Simulation summary

At the r²SCAN level, In$_{6}$PdSn$_{2}$ [Amm2] shows a crystal density of 7.65 g/cm^3, an E$_{coh}$ of 2.90 eV atom⁻¹ and a N(E$_{F}$) of 0.43 per eV per atom. At the r²SCAN level, MgPtZn [Cmcm] shows a crystal density of 9.51 g/cm^3, an energy above the convex hull of competing phases of 35 meV per atom, an E$_{coh}$ of 3.60 eV atom⁻¹ and a N(E$_{F}$) of 0.34 per eV per atom. At the r²SCAN level, AlIn$_{3}$N$_{4}$ [Pmn2$_{1}$] shows a crystal density of 6.30 g/cm^3, an energy above the convex hull of competing phases of 16 meV per atom and an E$_{coh}$ of 4.21 eV atom⁻¹. At the r²SCAN level, CuLaO$_{8}$W$_{2}$ [P$\bar{1}$] shows a crystal density of 7.10 g/cm^3, an energy above the convex hull of competing phases of 13 meV per atom and an E$_{coh}$ of 6.34 eV atom⁻¹. According to DFT-LDA, LaCuSn [P63/mmc] has a crystal density of 7.60 g/cm^3, an energy above the convex hull of competing phases of -19 meV per atom and a N(E$_{F}$) of 0.23 per eV per atom. According to r2SCAN+rVV10, CsInTe [Cmcm] has a crystal density of 5.01 g/cm^3, an energy above the convex hull of competing phases of 38 meV per atom, an E$_{coh}$ of 2.81 eV atom⁻¹ and a N(E$_{F}$) of 0.04 per eV per atom. According to r2SCAN+rVV10, Ga$_{7}$Li$_{2}$ [C2/m] has a crystal density of 4.97 g/cm^3, an energy above the convex hull of competing phases of -26 meV per atom and an E$_{coh}$ of 2.94 eV atom⁻¹. At the r2SCAN+U+rVV10 level, Pb2Bi2NiTi3O12 [P1] shows a crystal density of 8.12 g/cm^3 and an energy above the convex hull of competing phases of 22 meV per atom. In experiments on NaTaO3 (perovskite type, Pnma), the density is 7.119 g/cm³ (X-ray cell volume). At the r²SCAN level, orthorhombic sodium tantalum oxide [Pnma] (treated as non-magnetic) shows a crystal density of 7.15 g/cm^3 and an E$_{coh}$ of 6.41 eV atom⁻¹. According to r²SCAN, Cu$_{2}$RbSe$_{4}$Ta [Ama2] has a crystal density of 5.45 g/cm^3, an energy above the convex hull of competing phases of -10 meV per atom and an E$_{coh}$ of 4.21 eV atom⁻¹. At the r²SCAN level, Mg$_{3}$N$_{4}$Np [P2/c] shows a crystal density of 6.66 g/cm^3, an energy above the convex hull of competing phases of 55 meV per atom and an E$_{coh}$ of 4.77 eV atom⁻¹. According to r²SCAN, BiO$_{6}$Ru$_{2}$ [P$\bar{3}$1m] has a crystal density of 7.31 g/cm^3, an energy above the convex hull of competing phases of 28 meV per atom and an E$_{coh}$ of 4.71 eV atom⁻¹.